DFT results

When C40 NbSi2 is calculated with RPBE//rev-vdW-DF2 (remark: not checked against measurements), the free energy of formation at 200 °C from harmonic phonons is -0.517 eV/atom, the free energy of formation at 300 °C from harmonic phonons is -0.514 eV/atom and the free energy of formation at 400 °C from harmonic phonons is -0.511 eV/atom.
We ran r2SCAN-D4//ωB97X-D3(BJ) on gaseous ClO (name: chlorine monoxide) and found that its IE_ad is 10.67 eV.
When the reaction SiClN(CH3)2* → SiN(CH3)2* + Cl* on Si-terminated MnP-type RhSi(011) (axes b < a < c) is calculated with rev-vdW-DF2 (remark: this method missed its lab check; no saddle, as the path falls straight to the products), the activation energy along the proposed path, from the adsorbed reactant is 0.40 eV.
When a Sn–N defect pair (Sn_Ga–N_i) in GaN (charge 0) is calculated with r²SCAN (remark: such values missed their lab check), the initial-state ΔBE(N 1s) vs. defect-free crystal (single atom at r = 1.0 Å from defect center) is -0.47 eV, the initial-state ΔBE(N 1s) vs. defect-free crystal (single atom at r = 1.5 Å from defect center) is -0.47 eV, the initial-state ΔBE(N 1s) vs. defect-free crystal (single atom at r = 2.4 Å from defect center) is 0.23 eV, the initial-state ΔBE(N 1s) vs. defect-free crystal (single atom at r = 2.5 Å from defect center) is 0.25 eV, the initial-state ΔBE(N 1s) vs. defect-free crystal (single atom at r = 2.9 Å from defect center) is 0.23 eV and the initial-state ΔBE(N 1s) vs. defect-free crystal (single atom at r = 3.1 Å from defect center) is -0.26 eV.